DFT results

Si3C, (11-20) film, about 8 Å thick
functional: LDA
electronic DOS in a window of about ±0.2 eV centered on the Fermi energy: 0.294 states/eV per atom